Compound & System & Functional & Remark & Result \\
\hline
decomposition of adsorbed CHNH2 to adsorbed NH2 and adsorbed CH on the Ru(10-11) surface & - & optB88-vdW//rev-vdW-DF2 & the same calculation in rev-vdW-DF2 missed its lab check & forward activation barrier from the adsorbed reactant 0.89 eV \\
the reaction CH2NH2* → CH2* + NH2* on Al-terminated RuAl(100) & - & rev-vdW-DF2 & this method missed its lab check; a stray imaginary mode, so a lower structure may lie near & forward activation barrier from the adsorbed reactant 1.43 eV \\
reaction MoO(Cp)* → MoO* + (Cp)* on Mo(110) & - & r²SCAN+rVV10//rev-vdW-DF2 & the same calculation in rev-vdW-DF2 missed its lab check & forward activation barrier from the adsorbed reactant 0.96 eV \\
reaction cyclo[C(CH2)CCCHCH]* → CH2C(C)CHCHC* on Sc/Si-terminated ScSi(010) (axes c < a < b) & - & rev-vdW-DF2 & this method missed its lab check & forward activation barrier from the adsorbed reactant 1.07 eV \\
bond scission in adsorbed CNH2 yielding CNH* + H* on the Si/Ti-terminated (131) plane of the C54 polymorph of TiSi2 (Miller indices for a < b < c) & - & optB88-vdW//rev-vdW-DF2 & the same calculation in rev-vdW-DF2 missed its lab check & forward activation barrier from the adsorbed reactant 1.29 eV \\
elementary step CHOH* + * → COH* + H* on W(110) & - & optB88-vdW//rev-vdW-DF2 & the same calculation in rev-vdW-DF2 missed its lab check & forward activation barrier from the adsorbed reactant 0.24 eV \\
the reaction CCHCHCHCHCO* → CHCHCHCHC* + CO* on Rh(111) & - & rev-vdW-DF2 & this method missed its lab check & forward activation barrier from the adsorbed reactant 0.78 eV \\
reaction cyclo[CH(SiH2)CHCHCHCH]* → cyclo[CH(SiH)CHCHCHCH]* + H* on Si-terminated CoSi2(111) & - & RPBE//rev-vdW-DF2 & the top lies below the separated reactants or products & forward activation barrier from the adsorbed reactant -0.03 eV \\
elementary step AlH2Cl* + * → AlHCl* + H* on Ir(111) & - & RPBE//rev-vdW-DF2 & a bond is so stretched that an adsorbate may be little more than its pieces & forward activation barrier from the adsorbed reactant 0.17 eV \\
the reaction SiHF* → SiH* + F* on Si-terminated MnP-type RhSi(011) (axes b < a < c) & - & RPBE//rev-vdW-DF2 & - & forward activation barrier from the adsorbed reactant 0.51 eV \\
dissociation of adsorbed SiH2N(CH3)2 into adsorbed N(CH3)2 and SiH2 on the Si-terminated TaSi2(10-12) surface & - & RPBE//rev-vdW-DF2 & the barrier may be too low, as DFT didn't follow the whole path & forward activation barrier from the adsorbed reactant 0.63 eV \\
reaction Al(C2H5)2(acac)* → Al(C2H5)(acac)* + C2H5* on Al/Ni-terminated NiAl(110) & acac: acetylacetonate & optB88-vdW//rev-vdW-DF2 & the same calculation in rev-vdW-DF2 missed its lab check & forward activation barrier from the adsorbed reactant 0.90 eV; apparent activation barrier, referenced to the gas-phase reactant -0.23 eV \\
reaction Al(N(CH3)2)2(iPr-amd)* → Al(N(CH3)2)(iPr-amd)* + N(CH3)2* on Al-terminated θ-CuAl2(001) & iPr-amd: N,N'-diisopropylacetamidinate & optB88-vdW//rev-vdW-DF2 & the same calculation in rev-vdW-DF2 missed its lab check & forward activation barrier from the adsorbed reactant 0.63 eV; apparent activation barrier, referenced to the gas-phase reactant -1.73 eV \\
dissociation of adsorbed Ti(NH3)Cl4 into adsorbed Ti(NH2)Cl4 and H on the N/Ti-terminated TiN(100) surface & - & r²SCAN+rVV10//rev-vdW-DF2 & the same calculation in rev-vdW-DF2 missed its lab check; a much lower path may exist & forward activation barrier from the adsorbed reactant 1.78 eV \\
the reaction CH3CH* → CH2CH* + H* on Si-terminated ZrSi2(021) (axes c < a < b) & - & r²SCAN+rVV10//rev-vdW-DF2 & the same calculation in rev-vdW-DF2 missed its lab check & forward activation barrier from the adsorbed reactant 0.51 eV \\
reaction W(N(CH3)2)2* → W(CH3NCH2)(N(CH3)2)* + H* on Si-terminated tetragonal WSi2(112) & - & RPBE//rev-vdW-DF2 & - & forward activation barrier from the adsorbed reactant 0.78 eV \\
elementary step OC(O)C(O)O* + * → OC(O)CO* + O* on Cu(111) & - & optB88-vdW//rev-vdW-DF2 & the same calculation in rev-vdW-DF2 missed its lab check & forward activation barrier from the adsorbed reactant 1.21 eV \\
TaNI4* → TaNI3* + I* on the N-terminated ε-TaN(10-11) surface & - & r²SCAN+rVV10//rev-vdW-DF2 & the same calculation in rev-vdW-DF2 missed its lab check & forward activation barrier from the adsorbed reactant 0.01 eV \\
CH3C(C)O(a) → CH3CO(a) + C(a) on the nickel (111) surface & - & r²SCAN+rVV10//rev-vdW-DF2 & the same calculation in rev-vdW-DF2 missed its lab check & forward activation barrier from the adsorbed reactant 1.14 eV \\